Simulation summary

Calculations on a neutral silicon vacancy in Cu2HgSiSe2Te2 (No. 42) (32-atom supercell, elemental reference states) with r²SCAN yield an E_form of 1.90 eV.
With r²SCAN, we obtain for Te substituting for Sb (site 5 of 7) in In2Ga5Sb7 (P1) (1 in 14) a calculated energy gap between occupied and unoccupied states of 0.000 eV.
With PET-MAD-S 1.6 (machine-learned potential), we obtain for the (110) surface of Sr3YZn4 (P4/mmm) (5.3 Å film) an E_surf of 0.66 J/m2.
With PBEsol+DMFT, we obtain for Rh2CuSi (No. 225) a maximum long-time d-shell magnetic moment in the paramagnetic phase of 0.052 μ_B and an instantaneous d-shell moment (maximum over sites) of 1.156 μ_B.
Calculations on germanium replacing tantalum in M-YTaO4 (1/4 substitution) with r²SCAN yield a substitutional energy of 7.01 eV.
With r²SCAN, we obtain for zirconium replacing tantalum in TaRu3Al2 (No. 123) (1/4 substitution) an average DOS within approximately ±0.4 eV of the Fermi level of 0.423 states/eV per atom.
Calculations on cadmium replacing antimony in famatinite (Cu3SbS4) (1/4 substitution) with MS1 yield an average DOS within approximately ±0.4 eV of the Fermi level of 0.439 states/eV per atom.
With r²SCAN, we obtain for the (001) facet of ScAg2Zn (No. 63) (4.6-Å-thick slab) a work function Φ of 3.98 eV.